DFT results

| Compound | System | Theory | Remark | C_Q (e²qQ/h) of ¹⁷O [MHz] | Asymmetry parameter of the nuclear quadrupole interaction |
|---|---|---|---|---|---|
| a-InGaZnO$_{4}$ at a low density of 5.24 g/cm³ | O atom (bonded to 1 Ga and 2 Zn; 3.39 Å from the defect) at an O vacancy holding one H (charge +1; as H on metal; the missing O was bonded to 2 Ga and 1 Zn; nearest metals Ga at 1.8 Å, Ga at 1.9 Å, Zn at 2.6 Å, Zn at 3.0 Å and Zn at 3.2 Å) | r2SCAN | such values missed their lab check; a learned potential made the glass | 4.81 | 0.34 |